First-principles data

According to r2SCAN, Cl substituted for Al at the (211) twin boundary of θ-phase CuAl2 (areal solute density 1/0.74 nm⁻²) (remark: not checked against measurements; the solute relaxes over 1 Å off that site) has a segregation energy at the most stable site, relative to a substitutional site in bulk CuAl2 (negative = favorable segregation) of -0.69 eV.